Computed values

r2SCAN meta-GGA run on kappa-aluminium trifluoride(310), top layer AlF₃, then 2 F finished: displacement of surface aluminum atoms away from the middle of the slab = -0.65 Å